tetragonal Ta₂Ru₅SnB₂ [#127] was studied in r2SCAN, where its states at the Fermi level per eV per atom of its element (Ta 5d) equals 0.52, its states at the Fermi level per eV per atom of its element (Ru 4d) equals 0.28, its states at the Fermi level per eV per atom of its element (Sn 5s) equals 0.008, its states at the Fermi level per eV per atom of its element (Sn 5p) equals 0.056 and its states at the Fermi level per eV per atom of its element (B 2p) equals 0.079. Within r2SCAN, Zr2InSb2 [P4/mbm] is found to have a states at the Fermi level per eV per atom of its element (Zr 4d) of 0.84, a states at the Fermi level per eV per atom of its element (In 5s) of 0.014, a states at the Fermi level per eV per atom of its element (In 5p) of 0.47, a states at the Fermi level per eV per atom of its element (Sb 5s) of 0.012 and a states at the Fermi level per eV per atom of its element (Sb 5p) of 0.13. Within r2SCAN, rhombohedral Nb₂Mn₃Ni [#166] is found to have a states at the Fermi level per eV per atom of its element (Nb 4d) of 1.30, a states at the Fermi level per eV per atom of its element (Mn 3d) of 0.70 and a states at the Fermi level per eV per atom of its element (Ni 3d) of 0.78. Cu12Ga3Al [P4/mmm] was studied in r2SCAN, where its states at the Fermi level per eV per atom of its element (Cu 3d) equals 0.094, its states at the Fermi level per eV per atom of its element (Ga 4s) equals 0.068, its states at the Fermi level per eV per atom of its element (Ga 4p) equals 0.47 and its states at the Fermi level per eV per atom of its element (Al 3p) equals 0.45. Within r2SCAN, monoclinic Ti₄Pd₃Cu₂ [#12] is found to have a states at the Fermi level per eV per atom of its element (Ti 3d) of 0.99, a states at the Fermi level per eV per atom of its element (Pd 4d) of 0.18 and a states at the Fermi level per eV per atom of its element (Cu 3d) of 0.13. Within r2SCAN, TaMo5 [Cmmm] is found to have a states at the Fermi level per eV per atom of its element (Ta 5d) of 0.41 and a states at the Fermi level per eV per atom of its element (Mo 4d) of 0.39. orthorhombic MgGaSnS₄ [#74] was studied in r2SCAN, where its states at the Fermi level per eV per atom of its element (Ga 4s) equals 0.059, its states at the Fermi level per eV per atom of its element (Ga 4p) equals 0.080, its states at the Fermi level per eV per atom of its element (Sn 5s) equals 0.50, its states at the Fermi level per eV per atom of its element (Sn 5p) equals 0.037 and its states at the Fermi level per eV per atom of its element (S 3p) equals 0.21. Within r2SCAN, hexagonal La₃Pt₂AgIn₃ [#189] is found to have a states at the Fermi level per eV per atom of its element (La 5d) of 0.58, a states at the Fermi level per eV per atom of its element (La 4f) of 0.077, a states at the Fermi level per eV per atom of its element (Pt 5d) of 0.14, a states at the Fermi level per eV per atom of its element (Ag 4d) of 0.044, a states at the Fermi level per eV per atom of its element (In 5s) of 0.030 and a states at the Fermi level per eV per atom of its element (In 5p) of 0.51. Within r2SCAN, tetragonal Ti₈RhCu₃ [#123] is found to have a states at the Fermi level per eV per atom of its element (Ti 3d) of 0.40, a states at the Fermi level per eV per atom of its element (Rh 4d) of 0.18 and a states at the Fermi level per eV per atom of its element (Cu 3d) of 0.062. Within r2SCAN, rhombohedral Y₃Cu₈In [#160] is found to have a states at the Fermi level per eV per atom of its element (Y 4d) of 0.90, a states at the Fermi level per eV per atom of its element (Cu 3d) of 0.13, a states at the Fermi level per eV per atom of its element (In 5s) of 0.030 and a states at the Fermi level per eV per atom of its element (In 5p) of 0.35. tetragonal Sr₂Pt₃CuGe₄ [#115] was studied in r2SCAN, where its states at the Fermi level per eV per atom of its element (Sr 4d) equals 0.40, its states at the Fermi level per eV per atom of its element (Pt 5d) equals 0.28, its states at the Fermi level per eV per atom of its element (Cu 3d) equals 0.15, its states at the Fermi level per eV per atom of its element (Ge 4s) equals 0.047 and its states at the Fermi level per eV per atom of its element (Ge 4p) equals 0.45. cubic TcTeS [#216] was studied in r2SCAN, where its states at the Fermi level per eV per atom of its element (Tc 4d) equals 0.039, its states at the Fermi level per eV per atom of its element (Te 5s) equals 0.005, its states at the Fermi level per eV per atom of its element (Te 5p) equals 0.028 and its states at the Fermi level per eV per atom of its element (S 3p) equals 0.007.